DFT (PBEsol) run on GaMg₃ [P6̄m2], (112̄0) surface, 9.5 Å thin film finished: calculated band gap = 0.00 eV